Simulation summary

crystal & space group & case & theory & cleavage energy [meV/Å²] & tensile surface stress averaged over directions [N/m] \\
\hline
1T-NbTe2 & P-3m1 & (0001) surface, ending in Te over Nb & r2SCAN+rVV10 & 24.5 & 0.3 \\